Mo3Al in Pm-3n, Sn diffusion via vacancies, on Mo's site, paired with a vacancy of Mo; r²SCAN; Bader charge on Sn at the saddle point -0.53 e; magnetic moment of Sn at the transition state 0 μB; V_rel (saddle point) 5.9 Å^3; shortest Sn–Mo separation in the transition-state geometry 2.66 Å; shortest Sn–Al separation in the transition-state geometry 2.75 Å
NbC in Fm-3m, added Sn atom, having taken the site of one C, which it pushed off; r²SCAN; partial charge on tin from Bader analysis -0.16 e; local magnetic moment on Sn 0 μB; Ω_rel 28.9 Å^3; shortest tin-carbon distance 2.10 Å; shortest tin-niobium distance 2.56 Å
TiSi in Pnma, Sn migration by the vacancy mechanism, on Si's site, paired with a vacancy of Si, axes b < c < a; r²SCAN; Bader charge on Sn in the most stable configuration -1.13 e; μ(Sn) in the lowest-energy state 0.02 μB; relaxation volume in the lowest-energy state 6.2 Å^3; shortest Sn–Si interatomic distance in the most stable configuration 2.56 Å; shortest Sn–Ti interatomic distance in the most stable configuration 2.63 Å
interstitial Sn in amorphous Ti35Al15N50, relaxed from the largest voids, mean over sites; r²SCAN (remark: a learned potential made the glass); Bader charge of Sn at its equilibrium site -0.32 e; V_Bader(Sn) at the energy minimum 25.2 Å^3; Sn magmom, relaxed site 0 μB; first-neighbour distance of the Sn atom at its local energy minimum 2.31 Å
TaN in P-62m, interstitial Sn diffusion; r²SCAN; Bader charge on Sn at the saddle point 0.04 e; magnetic moment of Sn at the transition state 0 μB; V_rel (saddle point) 24.4 Å^3; shortest Sn–N separation in the transition-state geometry 2.20 Å; shortest Sn–Ta separation in the transition-state geometry 2.42 Å
hydroxylated bixbyite In2O3(111), with 3.4 bridging OH per nm², Sn atom (in C4H13N2OSn; bonded to O and 2 N, and to 2 O of the surface) of the adsorbed product of the step O-Sn(NMe2)3* + H2O → O-Sn(NMe2)2(OH)* + HNMe2 (earlier: Sn(NMe2)4 binds at O-H and loses NMe2 as HNMe2), coverage 0.56 per nm²; r2SCAN on r2SCAN+rVV10 geometries (remark: the product may have lower forms); Sn Bader charge (ground state) 2.28 e; Bader charge of Sn with the core hole (hole charge included) 2.52 e; Bader electrons gained by the adsorbate upon core-hole creation (overestimates the charge transfer) 0.35
Ti2CN in I4_1/amd, Sn substitutional on C, an ordered alloy; r²SCAN; partial charge on tin from Bader analysis -0.61 e; local magnetic moment on Sn 0 μB; Ω_rel 19.5 Å^3; shortest tin-titanium distance 2.40 Å; shortest tin-carbon distance 3.05 Å; shortest tin-nitrogen distance 3.05 Å
interstitial Sn in amorphous Cu50Zr50, relaxed from the largest voids, mean over sites; r²SCAN (remark: a learned potential made the glass); Bader partial charge of tin at the transition state of the lowest-activation-energy hop -1.04 e; Sn Bader volume in the transition state for the lowest-barrier migration hop 25.7 Å^3; magnetic moment of Sn at the easiest hop's saddle 0 μB; nearest-neighbor distance of Sn at the saddle point of the lowest-barrier hop 2.57 Å